Computed values

## ordered In0.25Ga0.75Sb [Pm], Sb_Ga^{0} (site 1 of 3), 32-atom supercell
HSE results
calculated largest eigenvalue gap in the neighborhood of the Fermi level: 0.219 eV
calculated energy gap between occupied and unoccupied states: 0.219 eV
net magnetic moment of the simulation cell (spin only): 0.000 Bohr magnetons
maximum local spin moment: 0.001 Bohr magnetons
observed: undoped In0.25Ga0.75Sb (alloy, F-43m): band gap 0.5 eV (polycrystal, 300 K, electrical and optical)

## HfRh6SiP3 [P-6]
HSE results
ΔH_f: -1.09 eV/atom